Computed values

DFT-r2SCAN gives ZrCoP2 (P4/nmm) (remark: the magnetic order is undecided) a net spin moment of 0.23 μB per atom.